DFT results

Within DFT-PBEsol, BiHg3I3 [Pm] (-4.5% uniaxial deformation along [010]) is found to have a volume per atom of 38.5 Å3/atom. Within DFT-PBEsol, Mg3Cu2O5 [Immm] is found to have a volume per atom of 10.0 Å3/atom. Hg2CdS2Se [R3m] ((0001) in-plane biaxial strain of -0.75%) was studied in WC, where its volume per atom equals 26.3 Å3/atom. Nb5TaAs6 [Amm2] was studied in DFT-PBEsol, where its volume per atom equals 17.1 Å3/atom.